DFT results

At the PBEsol level, Ga4Cr (Im-3m) shows a DOS near EF (about ±0.4 eV) of 0.135 states/eV per atom.
At the SevenNet-l3i5 (machine-learned potential) level, In4P2AsSb (Pmm2) shows a softest optical mode frequency at q = 0 (negative if unstable) of 47.94 cm-1.
According to r2SCAN+D3(BJ), Al2BiLaO6 (P4/nbm) has an effective mass of electrons of 0.59 m_0.
According to PBE+U, VHgF6 (P42/mcm) has a lattice parameter a of 4.921 Å and a unit cell dimension c of 8.809 Å.
At the PBEsol level, ordered Ge0.5Si2.5N4 (R-3m) shows an effective mass of electrons of 0.33 m_0.
At the PET-MAD-S 1.6 (machine-learned potential) level, gamma-MoC (P-6m2) shows a mean atomic volume of 10.4 A^3/atom.
According to PBE, Zn5MgS5Te (P3m1) has a density of 4.000 g/cc, a mean NN distance of 2.398 Å, a lattice parameter a of 3.948 Å, a unit cell dimension c of 19.66 Å and a mean bond length between the Mg site and its 4 nearest neighbours of 2.619 Å.
According to r2SCAN, CSi5 (P-6m2) has a lattice parameter a of 3.576 Å, a unit cell dimension c of 18.07 Å, a density of 2.530 g/cc, a mean NN distance of 2.130 Å, a shortest Si–neighbor distance in the first coordination shell of 1.926 Å and a longest center-to-vertex distance in the Si coordination polyhedron of 2.353 Å.